DFT results

formula; symmetry; method; theoretical band gap [eV]
Pd2Te3; R-3c, No. 167; HSE06; 0.00